Calculated properties

(310) tetragonal Sc₄AlP₅ surface (No. 87); r2SCAN meta-GGA; work function 4.39 eV
Suzuki-type Li6MgCl8 (Fm-3m); HSE06 hybrid DFT; volume 18.1 Å³/atom